Computed values

When the (1 1 0) surface plane of ZrNb3C2N2 (P4/mmm) (6.7 Å thick film) is calculated with DFT (PBEsol) (remark: doubtful), the DOS near E_F (about ±0.2 eV) is 0.391 states/eV per atom.
When Co substituting for Ru in calcium ruthenium zinc boride (CaRu2Zn2B) (P4/mmm) (1 in every 8 substituted) is calculated with r2SCAN meta-GGA, the DOS near E_F (about ±0.4 eV) is 0.589 states/eV per atom.
We ran r2SCAN meta-GGA on the (0 1 0) surface plane of MgPtPd4 intermetallic (Cmmm) (5.8 Å thick film) and found that its specific surface energy is 1.7 J m-2.
We ran HSE06 hybrid DFT on ordered W2SnTe0.5S3.5Se2 (P1) (short dopant–dopant distance) (remark: doubtful: it includes the strain energy of another functional's geometry) and found that its energy of the pair relative to the two isolated defects is 0.326 eV.
When a neutral H interstitial in Y2ZrPd9 intermetallic (P4/mmm) (supercell size: 24 atoms) is calculated with DFT (PBEsol), the DOS near E_F (about ±0.4 eV) is 0.283 states/eV per atom.
We ran DFT (PBEsol) on the (11-20) surface plane of lanthanum gold arsenide (LaAuAs) (P63/mmc) (4.4 Å thick film) and found that its specific surface energy is 1.0 J m-2.
When tantalum niobium molybdenum selenide (Ta2Nb2MoSe10) (R3m) is calculated with r²SCAN+D3(BJ), the DOS near E_F (about ±0.4 eV) is 0.555 states/eV per atom.
When Sb substituting for Sn (site 3 of 5) in cadmium tin oxide (CdSn5O6) (P1) (1 in every 15 substituted) is calculated with r²SCAN+D3(BJ), the avg. dopant–NN distance (4 neighbors) is 2.093 angstrom.
When Zr3S2Te4 (P3m1) is calculated with rev-vdW-DF2 (remark: doubtful), the DOS near E_F (about ±0.4 eV) is 0.301 states/eV per atom.
When the neutral Zr vacancy (site 2 of 4) in Zr8CN7 (P4/mmm) (supercell size: 32 atoms) is calculated with r2SCAN meta-GGA, the average outward relaxation of the first-neighbor shell around the defect is 0.087 angstrom and the max. displacement of host atoms is 0.138 angstrom.
We ran rVV10 on Sb substituting for Se (site 3 of 7) in ordered In0.125Ga0.875Te0.125Se0.875 (P3m1) (1 in every 21 substituted) and found that its ΔE_sub is 1.5 eV.
We ran r2SCAN meta-GGA on calcium magnesium titanium oxide (CaMgTi4O8) (Amm2) and found that its mean interatomic distance between magnesium and its 6 nearest neighbouring atoms is 2.188 angstrom.
We ran DFT-LDA on mercury gallium selenide (HgGa2Se2) (C2/m) and found that its average electron effective mass is 0.11 m0.
We ran r2SCAN meta-GGA on the (0 0 1) surface plane of Ta2Pt intermetallic (I4/mmm) (12.7 Å thick film) and found that its specific surface energy is 3.5 J m-2.
When Si substituting for S (site 1 of 8) in AsS2 (P21) (1 in 16) is calculated with HSE06+D3, the lattice parameter a is 7.128 angstrom, the b is 10.24 angstrom, the c-axis length is 8.090 angstrom, the avg. dopant–NN distance (2 neighbors) is 2.419 angstrom and the ΔV_atom/V_atom is -0.802 %.
When CsRb2TaS2Se2 (Fmm2) is calculated with DD-r²SCANH, the calculated energy gap is 4.4 eV.